rhombohedral antimony(III) telluride, iron at an interstitial site | HSE06 | distance from the Fe atom to its nearest neighbour, Te (charge +2) 2.82 Å | distance from the Fe atom to its nearest neighbour, Te (charge +1) 2.78 Å
anatase titanium dioxide, complex of hydrogen at an interstitial site and an aluminum-for-titanium substitution, charge +1, spin 1/2, about Cs symmetry, nucleus: Al with 6 O at 1.84 to 1.98 Å, part of the defect, 1.92 Å from the atom with the most spin | HSE06 (remark: a lower, rearranged state exists; the isotropic part lacks core polarization) | principal ²⁷Al hyperfine value (smallest in size) -17.6 MHz | principal ²⁷Al hyperfine value (middle in size) -21.0 MHz | principal ²⁷Al hyperfine value (largest in size) -21.1 MHz
an antiparallel bilayer of GaSe-type InS on SnSe2 in AbC CbbC stacking, sites lettered from the bottom, anions in capitals, strained to a common lattice | rev-vdW-DF2 (remark: not checked against measurements) | electrostatic potential step (vacuum above minus below) 27.8 mV
interstitial Ga atom in amorphous hydrogenated silicon carbonitride, a-SiCN:H, containing 21 at.% H, charge +1, Fermi level at mid-gap, mean over cells' lowest sites | r2SCAN (remark: not checked against measurements; the glass is a bond-switching model; the guest binds to a flaw of the glass in some cells; the glass settled further in some cells) | solution energy (against bulk Ga) 0.10 eV
elementary step Rh(MeNC(Me)NMe)(CO)$_2$* → Rh(CH$_3$NC(CH$_3$)NCH$_2$)(CO)$_2$* + H* on a CH$_3$-precovered (6.4 nm⁻²) Rh(111) slab, 1.57 nm² cell, Me-amd: N,N'-dimethylacetamidinate | r2SCAN+rVV10//rev-vdW-DF2 (remark: the same calculation in rev-vdW-DF2 missed its lab check on clean surfaces' barriers; any barrier to entering the layer is left out; the slab's lower magnetic state isn't used) | energy of the transition state relative to the gas-phase reactant -2.01 eV
monoclinic zirconium dioxide [P2$_1$/c, No. 14], complex of an yttrium-for-zirconium substitution and a germanium-for-zirconium substitution, charge 0, spin 1/2, about C1 symmetry, nucleus: Zr with 7 O at 2.07 to 2.21 Å, 2.18 Å from the atom with the most spin | DD-PBE0 on HSE06 geometries (remark: a lower, rearranged state exists; the isotropic part is numerically unsure by about 3 MHz; the isotropic part lacks core polarization) | isotropic ⁹¹Zr hyperfine coupling a 5.82 MHz
Mo [Im-3m], cleavage through a sheet of Y on Mo sites in the (100) plane, 2.52 Y per nm² or 1 per 4 primitive cells of the plane, neutral cell, cut between atomic planes 1.58 Å apart | r2SCAN (remark: r2SCAN probably overstates the clean faces' magnetism) | largest atomic magnetic moment (at a rigid opening of 2.2 Å) 0.89 μB | largest atomic magnetic moment (rigidly separated, far apart) 1.11 μB
oxygen vacancy with incorporated fluorine near the interface between amorphous Hf$_{0.5}$Zr$_{0.5}$O$_2$ and the amorphous SiO$_2$ beneath it, 0.3 Å into the amorphous Hf0.5Zr0.5O2 from interface 1 | HISS (remark: one site in one model; includes a wider rearrangement of the stack; its depth differs with its charge; not checked against measurements) | binding energy (positive if bound) relative to a free F atom (Fermi level at the CBM of amorphous Hf0.5Zr0.5O2) 7.01 eV
bare RuAl(110), ordered monolayer of the amine C18H39N (R-NH2 → RNH2*, R = octadecyl) | BEEF-vdW on rev-vdW-DF2 geometries (remark: this kind of calculation missed its lab check; r2SCAN+rVV10's magnetism here may be an artefact) | packing density with the lowest energy per molecule (out of 3.19, 3.99 and 5.32) 3.19 molecules/nm²
clean NiAl(110), ordered monolayer of the carboxylic acid C12H22O2 (R-COOH → RCOO* + ½ H2, R = undec-10-enyl), 4.33 molecules per nm², 1 per cell | optB88-vdW on rev-vdW-DF2 geometries (remark: not checked against measurements; noisy by about 0.05 eV) | work function of the uncoated surface 4.92 eV
ordered Hf$_{0.5}$Zr$_{0.5}$O$_2$ [Pc, No. 7], complex of an yttrium-for-hafnium substitution and a fluorine-for-oxygen substitution, polar orthorhombic phase, Hf and Zr in alternate (001) planes, charge +1, spin 1/2, on the O site with 2 Hf and 1 Zr at a mean 2.11 Å, about C1 symmetry, nucleus: Zr with 7 O at 2.05 to 2.24 Å, 2.17 Å from the atom with the most spin | r2SCAN on HSE06 geometries (remark: a lower, rearranged state exists; the isotropic part lacks core polarization; in a test radical the isotropic part was over 25% off the all-electron value) | axial ⁹¹Zr hyperfine coupling b (A∥ = a + 2b) -0.49 MHz
N adsorbed on clean Ag(111), coverage 6.9 nm⁻², reaction 1/2 N2(g) → N(surface), 0.86 nm² cell | RPBE//r2SCAN+rVV10 (remark: r2SCAN+rVV10 missed its lab check; a rebuilt layer, which a real surface needn't reach) | mean reaction energy (from zero up to this coverage) 2.97 eV | mean reaction energy (from 4.6 per nm² up to this coverage) 2.61 eV
titanium trialuminide [I4/mmm, No. 139], free-standing [100] nanowire (d = 1.29 nm), D022 structure, 32 atoms per repeat, as Al24Ti8 | RPBE on rescaled r2SCAN geometries | largest atomic magnetic moment 1.27 μB | lowest atomic magnetic moment (negative if opposed to the largest) -0.11 μB | net sum of the atomic magnetic moments (per 32-atom cell) 2.80 μB
uncovered, distorted (100) face of TaN in its cubic phase, N atom (bonded to 2 C and Sn; N-C 1.45 Å, N-Sn 2.07 Å) of intact adsorbed Sn(NMe2)4, coverage 0.65 per nm² | RPBE ΔSCF on r2SCAN+rVV10 geometries (remark: its lab check passed, but had no case like this; the thin slab distorts; the surface is metastable, as it has a lower form; the slab is probably too thin, so it may be 0.4 eV off; at best metastable, as a reacted form is lower; the hole is probably overscreened in this small cell; a charge-transfer final state, so the main line may lie higher) | core-level N 1s binding energy (from the Fermi level, calibrated to one measured line) 398.78 eV | core-level N 1s binding-energy shift (relative to the substrate's own line) 0.33 eV
transition state of the gas-phase ligand exchange Sc(Me-amd)Cp2 + BH3 → ScHCp2 + BH2N(C(CH3)(NCH3))(CH3), singlet path, step 2 of 2; Me-amd: N,N'-dimethylacetamidinate | ωB97X-D3(BJ) | Sc-N distance (bond that the reaction breaks) 2.36 Å | Sc-N Mayer bond order (bond that the reaction breaks) 0.28 | B-H distance (bond that the reaction breaks) 2.87 Å | B-H Mayer bond order (bond that the reaction breaks) 0.05 | Sc-H distance (bond that the reaction forms) 1.82 Å | Sc-H Mayer bond order (bond that the reaction forms) 0.86
polar orthorhombic HfO$_2$ (space group Pca2_1) with 6.25% of the cations replaced by Sc and 6.25% by V, stress-free, one quasi-random Hf28Sc2V2O64 cell, uniform polarization reversal with the polar and spacer layers swapping roles | r2SCAN (remark: the same calculation in r2SCAN+rVV10 missed its lab check; another path to the same state is lower; real films switch at far lower fields) | intrinsic coercive field from the path's steepest slope (forward) 12.2 MV/cm | intrinsic coercive field from the path's steepest slope (backward) 13.9 MV/cm
Al$_{0.75}$Sc$_{0.25}$N:Si with compensating cation vacancies, layered hexagonal with the layers fixed flat, cation-site fractions 6.25% Si and 2.08% vacant, clamped to the wurtzite phase's (0001) plane at +1% biaxial strain, one quasi-random Al32Sc12Si3N48 cell | HSE06 on r2SCAN+rVV10 geometries (remark: not checked against measurements) | highest filled level relative to the wurtzite film's (aligned at the anions) 0.63 eV | lowest empty level relative to the wurtzite film's (aligned at the anions) -0.31 eV
beta-gallium(III) oxide [C2/m, No. 12], lithium-for-gallium substitution, charge 0, spin 1, on the Ga site with 4 O at a mean 1.84 Å, about C1 symmetry, nucleus: O with 1 Li at 1.97 Å and 2 Ga at 2.02 Å, with the most spin | HSE06 | isotropic ¹⁷O hyperfine coupling a -24.2 MHz | axial ¹⁷O hyperfine coupling b (A∥ = a + 2b) -67.1 MHz | quadrupole coupling eQVzz/h of ¹⁷O -14.7 MHz | field-gradient asymmetry η 0.21 | net spin on the atom (in its Voronoi cell) 0.923 electrons | net s spin on the atom (in its PAW sphere) 0.013 electrons
the gas-phase dissociative electron attachment e⁻ + Y(NH2)(OiPr)2 → Y(OiPr)2⁻ + NH2 | r2SCAN-D4//ωB97X-D3(BJ) (remark: not checked against measurements) | thermochemical threshold energy at 0 K 3.17 eV
aluminum nitride, complex of a nitrogen vacancy defect and a sulfur-for-nitrogen substitution, charge +1, spin 1/2, about C1 symmetry, nucleus: Al with 3 N at 1.88 to 1.90 Å, 2.67 Å from the atom with the most spin | r2SCAN on HSE06 geometries (remark: the isotropic part lacks core polarization) | isotropic ²⁷Al hyperfine coupling a 119 MHz | axial ²⁷Al hyperfine coupling b (A∥ = a + 2b) 15.4 MHz
amorphous SiO2 with 4.1 Si-CH3 per nm², one impact of a neutral 5 eV H atom, incident along the normal, aimed at a point 0.1 Å from the highest Si atom, on a line that passes 1.28 Å from H 1.7 Å above the top and 1.40 Å from C 0.8 Å above the top, slab at 0 K, at the moment of the greatest force on the projectile | r2SCAN (remark: not checked against measurements; one trajectory, not a mean; a learned potential made the glass) | potential energy (relative to the slab at rest and the projectile far away) 3.99 eV
first transition state for breaking the Si-N bond of the cluster Si(NH$_2$)$_3$-NH$_2$ (modelling silicon nitride) by water in aqueous solution, 6 further explicit waters, in pure water, associative path; at this point: Si-O forms | B3LYP-D4/C-PCM | Si-N distance (bond to the leaving group) 1.722 Å | magnitude of the imaginary frequency 129 cm-1 | Si-O distance (forming bond) 2.606 Å | angle between the forming bond and the bond to the leaving group 76 degrees
amorphous InZnO_x (In/Zn = 5/1), O atom (bonded to 4 In; to 3 In without the defect; 2.73 Å from the defect) at an O vacancy holding two H (charge +2; as one H on metal and a hydroxyl; the missing O was bonded to 3 In; nearest metals In at 2.0 Å, In at 2.1 Å, In at 2.3 Å, Zn at 3.4 Å and In at 3.6 Å) | r2SCAN (remark: such values missed their lab check; a learned potential made the glass; the sign means little, as η is near 1) | quadrupole coupling C_Q of ¹⁷O -2.32 MHz | field-gradient asymmetry η 0.99
zinc-blende Si$_{0.5}$Ge$_{0.5}$, complex of hydrogen at an interstitial site and a gallium-for-silicon substitution, an ordered alloy, net spin 1 μB at charge -1 and 0 μB at charge -2, in a metastable form at charge -1 | HSE06 + one-dimensional multiphonon theory (remark: one charge is never the lowest (negative U); the pair isn't bound at some charges; depends on the cell's size; other routes probably dominate; such values missed their lab check badly, and real capture can be far faster) | direct multiphonon capture cross-section at 300 K (electron capture at charge -1) 2e-21 cm² | direct multiphonon capture cross-section at 150 K (electron capture at charge -1) 1.7e-24 cm² | direct multiphonon capture cross-section at 450 K (electron capture at charge -1) 7.6e-20 cm² | direct multiphonon capture coefficient at 300 K (electron capture at charge -1) 4.1e-14 cm³/s | activation energy of the capture cross-section near 300 K (electron capture at charge -1) 0.25 eV